- (110)-oriented Sc$_{3}$Pd$_{2}$Zn surface (P4/mmm), film 9.3 angstroms in thickness: HSEsol density of states within about 0.2 eV of the Fermi level 0.575 states/eV per atom
- (110)-oriented Sc$_{2}$MoMn surface (P4mm), film 4.3 angstroms in thickness: DFT-PBEsol density of states within about 0.2 eV of the Fermi level 1.583 states/eV per atom
- Sc2MnRh3 (Cmmm), (010) surface, 6.6 Å film: HSEsol density of states within about 0.2 eV of the Fermi level 0.376 states/eV per atom, spin polarisation near the Fermi level -2.88 %, largest spin moment on one atom 4.129 μB
- NbPt2Pd6 (C2/m): HISS density of states within about 0.2 eV of the Fermi level 0.483 states/eV per atom
- (110)-oriented LaYRuCu surface (F$\bar{4}$3m), film 4.9 angstroms in thickness: vdW-DF3-opt1 density of states within about 0.2 eV of the Fermi level 0.724 states/eV per atom
- (100)-oriented MoPt$_{4}$ surface (I4/m), film 12.4 angstroms in thickness: DFT-r2SCAN density of states within about 0.2 eV of the Fermi level 0.717 states/eV per atom
- (100)-oriented BaGa$_{3}$Al surface (I4mm), film 11.4 angstroms in thickness: DFT-PBEsol (remark: doubtful) density of states within about 0.2 eV of the Fermi level 0.477 states/eV per atom
- (010)-oriented PdNiGe$_{2}$ surface (P2$_{1}$/m), film 7.0 angstroms in thickness: DFT (LDA) density of states within about 0.2 eV of the Fermi level 0.444 states/eV per atom
- RhCu$_{5}$, slab model of the (010) surface, film thickness ~7 Å: vdW-DF3-opt1 density of states within about 0.2 eV of the Fermi level 0.557 states/eV per atom
- (100)-oriented CaAu$_{2}$Zn$_{5}$ surface (Immm), film 9.5 angstroms in thickness: HISS density of states within about 0.2 eV of the Fermi level 0.382 states/eV per atom
- CoZnSn, slab model of the (100) surface, ca. 10 Å thick, in the ordered crystal's own setting, outermost Co sites occupied by Cu: DFT-PBEsol density of states within about 0.2 eV of the Fermi level 0.524 states/eV per atom
- (101)-oriented LaRu$_{2}$P$_{2}$ surface (I4/mmm), film 7.5 angstroms in thickness: vdW-DF-cx density of states within about 0.2 eV of the Fermi level 0.794 states/eV per atom